{"compound": "(010)-oriented Sc2Pt3Si2 surface", "space_group": "Pbam, no. 55", "system": "8.7 Å slab", "method": "PBE", "mean distance to the nearest neighbour [Å]": 2.553, "distance between the film's outermost nuclei [Å]": 7.198, "shortest distance between two atoms [Å]": 2.403}
{"compound": "(100)-oriented Ca4Bi2O surface", "space_group": "I4/mmm, no. 139", "system": "7.1 Å slab", "method": "r2SCAN", "mean distance to the nearest neighbour [Å]": 2.708, "distance between the film's outermost nuclei [Å]": 5.084, "shortest distance between two atoms [Å]": 2.304}
{"compound": "(001)-oriented MnP-type NiSi surface", "space_group": "Pnma, no. 62", "system": "5.5 Å slab", "method": "PBEsol", "mean distance to the nearest neighbour [Å]": 2.229, "distance between the film's outermost nuclei [Å]": 3.932, "shortest distance between two atoms [Å]": 2.206}
{"compound": "Fe2Ni", "space_group": "P-3m1", "system": "(10-10) surface, 14.0 Å film", "method": "PBE", "mean distance to the nearest neighbour [Å]": 2.420, "distance between the film's outermost nuclei [Å]": 12.56, "shortest distance between two atoms [Å]": 2.330}
{"compound": "(10-10)-oriented hexagonal close-packed Pt surface", "system": "9.6 Å slab", "method": "PBE", "mean distance to the nearest neighbour [Å]": 2.738, "distance between the film's outermost nuclei [Å]": 7.131, "shortest distance between two atoms [Å]": 2.722}
{"compound": "GeBiSbTe4", "space_group": "R3m, no. 160", "system": "nanosheet, N = 2 layers", "method": "rev-vdW-DF2", "mean distance to the nearest neighbour [Å]": 3.007, "height between the outermost atoms [Å]": 25.12, "mean spacing of the layers [Å]": 13.95}
{"compound": "(110)-oriented rock-salt ScN surface", "system": "11.1 Å slab", "method": "PBEsol", "mean distance to the nearest neighbour [Å]": 2.157, "distance between the film's outermost nuclei [Å]": 9.292, "shortest distance between two atoms [Å]": 2.103}
{"compound": "(100)-oriented AgCuNiSn surface", "space_group": "Pmn2_1, no. 31", "system": "4.5 Å slab", "method": "PBE", "mean distance to the nearest neighbour [Å]": 2.639, "distance between the film's outermost nuclei [Å]": 2.857, "shortest distance between two atoms [Å]": 2.607}
{"compound": "(11-20)-oriented CoAgCu2 surface", "space_group": "P-6m2, no. 187", "system": "6.5 Å slab", "method": "PBEsol", "mean distance to the nearest neighbour [Å]": 2.443, "distance between the film's outermost nuclei [Å]": 5.787, "shortest distance between two atoms [Å]": 2.205}
{"compound": "(10-10)-oriented 6H-ZnS surface", "system": "10.9 Å slab", "method": "r2SCAN", "mean distance to the nearest neighbour [Å]": 2.246, "distance between the film's outermost nuclei [Å]": 10.41, "shortest distance between two atoms [Å]": 2.086}
{"compound": "CsI", "system": "film with its surfaces parallel to the (110) planes, thickness ≈ 10 Å, K substituted for the outermost Cs", "method": "PBE", "mean distance to the nearest neighbour [Å]": 3.825, "height between the outermost atoms [Å]": 6.326, "distance from a replaced site to the nearest atom of the rest of the film [Å]": 3.718}
{"compound": "(110)-oriented Mo surface", "space_group": "Im-3m, no. 229", "system": "8.9 Å slab", "method": "r2SCAN", "mean distance to the nearest neighbour [Å]": 2.651, "distance between the film's outermost nuclei [Å]": 6.510, "shortest distance between two atoms [Å]": 2.651}